Computed values

r²SCAN run on Ba2Mg4Ge3 (P-62m) finished: E_form = -0.55 eV/atom